SnF2 (P4/nmm) was studied in r2SCAN with independent particles and HSE06's gap, at long wavelengths, where its zero-frequency birefringence at the independent-particle level equals 0.087 and its zero-frequency IPA refractive index n(0) equals 1.75. rhombohedral Cs3P11 (R32, no. 155) was studied in r2SCAN with independent particles and HSE06's gap, at long wavelengths, where its zero-frequency birefringence at the independent-particle level equals 0.146 and its zero-frequency IPA refractive index n(0) equals 2.28. Within r2SCAN with independent particles and vdW-DF-cx's gap, at long wavelengths, orthorhombic InHSe2 (Cmc21, no. 36) is found to have a zero-frequency birefringence at the independent-particle level of 0.064 and a zero-frequency IPA refractive index n(0) of 2.78. NaReP2 (P63/mmc) was studied in r2SCAN+rVV10 with independent particles and G0W0's gap, at long wavelengths, where its zero-frequency birefringence at the independent-particle level equals 0.828 and its zero-frequency IPA refractive index n(0) equals 3.62. Within r2SCAN+rVV10 with independent particles and HSE06's gap, at long wavelengths, tetragonal LiTcO2F4 (P-421m, no. 113) is found to have a zero-frequency birefringence at the independent-particle level of 0.029 and a zero-frequency IPA refractive index n(0) of 1.92. trigonal Rb6(TeO3)TeF2 (P3m1, no. 156) was studied in r2SCAN with independent particles and HSE06's gap, at long wavelengths, where its zero-frequency birefringence at the independent-particle level equals 0.058 and its zero-frequency IPA refractive index n(0) equals 1.78. Within r2SCAN with independent particles and HSE06's gap, at long wavelengths, rhombohedral NaNbMoO6 (R3, no. 146) is found to have a zero-frequency birefringence at the independent-particle level of 0.178 and a zero-frequency IPA refractive index n(0) of 2.24. Within r2SCAN+rVV10 with independent particles and HSE06's gap, at long wavelengths, Ca3SnTe4 (I4/mmm) is found to have a zero-frequency birefringence at the independent-particle level of 0.638 and a zero-frequency IPA refractive index n(0) of 3.29.